ScInN2 [C2/m], +2.4% uniaxial strain along [001], other dimensions held; PBEsol; strain energy per atom 6.623 meV/atom; σ (uniaxial, tension positive) 7.660 GPa
coloradoite (HgTe), biaxially strained by +1.5% in the (110) plane, cell otherwise fixed; PBEsol; strain energy per atom 4.403 meV/atom; mean in-plane stress σ∥ (positive = tensile) 1.327 GPa
B3 ZnO, (110)-plane biaxial strain: +1.6%; vdW-DF2; strain energy per atom 4.062 meV/atom; mean in-plane stress σ∥ (positive = tensile) 3.230 GPa
α′-Ag3In [Pm-3m], -1% uniaxial strain along [111]; r2SCAN (remark: doubtful: the k-mesh, or the interpolation on it, may be too coarse); strain energy per atom -0.014 meV/atom; σ (uniaxial, tension positive) -0.377 GPa